First-principles data

[PET-MAD-S 1.6 (machine-learned potential)] Hf2SnS3Se3, sheet, +3% biaxial strain in its plane: strain-induced change in total energy = 17.20 meV/atom, mean normal membrane stress (tension positive) = 2.182 N/m
[HSEsol] AlScLa2O6 (space group R-3, No. 148): calculated band gap = 6.17 eV
[revTPSS] HfZrPb2O6 (space group P4mm, No. 99): calculated band gap = 2.18 eV
[GGA-PBEsol] InScY2N4 (space group Cm, No. 8), (001)-plane biaxial strain: +1%: cell parameter a = 11.13 Å, b-axis lattice constant = 3.377 Å, lattice parameter c = 5.736 Å, density ρ = 6.148 g/cc, mean NN distance = 2.301 Å, minimum first-shell distance around In = 2.333 Å
[SCAN] Al3Mn6ZrAs3 (space group P-6m2, No. 187), (0001)-plane biaxial strain: +3%: calculated band gap = 0.00 eV
[MACE-MPA-0 (machine-learned potential)] Sn2CuCdO6 (space group R3, No. 146) (remark: doubtful: the cell is unstable against strain in DFT): C11 = 218.3 GPa, C12 = 139.9 GPa, C13 = 80.26 GPa, C33 = 153.4 GPa, C44 = -12.87 GPa
[GGA-PBE] SrPbZrTiO6 (space group F-43m), +3.6% biaxial strain in the (001) plane (remark: doubtful): mh* (harmonic average over directions) = 1.603 mₑ
[CHGNet 0.3.0 (machine-learned potential)] γ′-GaNi3: bulk modulus = 176 GPa
[GGA-PBE] Hg3Rb5 (space group P3m1, No. 156): density ρ = 3.379 g/cc, mean NN distance = 3.720 Å, cell parameter a = 5.064 Å, mean first-shell distance at the Hg site = 3.445 Å
[optB88-vdW] Pb4SSeTe2 (space group P2/m, No. 10): mean atomic volume = 32.8 Å³ per atom
[GGA-PBE] AlBiSc2O6 (space group R3, No. 146), +4.5% [11-20]/[0001] shear strain: average electron effective mass = 0.90 mₑ
[revPBE] YLuV2O8 (space group I-4m2): calculated lowest direct bandgap = 2.913 eV